Calculated properties

[hybrid DFT (HSE06)] SnMgBa2Se5 (Cmc21): computed band gap = 0.74 eV
[r²SCAN+rVV10] Hf5P2Te4 (R-3m): computed band gap = 0.00 eV
[DFT (r2SCAN)] Ga4Ru4La3 (I-43m): computed band gap = 0.00 eV
[hybrid DFT (HSE06)] PbMgCa (Pnma): computed band gap = 0.00 eV